Simulation summary

According to r2SCAN, MnPt₄Cu₃ (R3̄m) has a bulk modulus of 207 GPa.

According to optB86b-vdW, GaAl₁₅Sb₁₆O₄₈ (R3) has an energy of formation of -2.27 eV per atom.

At the r²SCAN+rVV10 level, the (123̄5) surface plane of Hg₂In₂S (R3̄m) shows a work function of 4.00 eV.

According to r2SCAN, the (101̄2) surface plane of ZrTaB₄ (P6/mmm) has an adsorption energy of H by r2SCAN of -0.82 eV, an adsorption energy of OH by r2SCAN of -1.508 eV and an adsorption energy of H less that of OH by r2SCAN of 0.69 eV.

According to PBEsol, Ca₂Ag₂Hg (C2/m) has a net moment of 0.00 μB per atom.

According to r²SCAN+rVV10, ScBe3As3 (R-3) has a density of 4.29 g/cm³, an energy above competing phases of -16 meV/atom and a cohesive energy of 4.19 eV/atom.

At the r2SCAN level, Y₂Zr₂N₃ (Cm) shows a density of 6.23 g/cm³, an energy above competing phases of 64 meV/atom, a cohesive energy of 6.51 eV/atom and a states at Fermi level of 0.34 per eV per atom.

According to r2SCAN, InNb3O9 (P21) has a volume of 13.1 Å³ per atom.

According to r2SCAN, Sr₆Y₂Al₄O₁₅ (C2) has a depth of the self-trapped hole's level of 2.40 eV and a hole self-trapping energy of 1.044 eV.

According to B3LYP, Pb7ZnZr8O24 (P1) has a density of 7.27 g/cm³ and an energy above competing phases of 77 meV/atom.

According to r2SCAN, the (331) surface plane of C15 YNi₂ (NM calculation) has a surface energy of 1.61 J/m².

According to G₀W₀@r²SCAN (with r²SCAN's spin-orbit coupling added), Cs₂SeS (P2₁/c) has a computed least direct gap by G0W0 with spin-orbit coupling of 3.87 eV and a computed excess of the least direct gap over the band gap by G0W0 with spin-orbit coupling of 0.15 eV.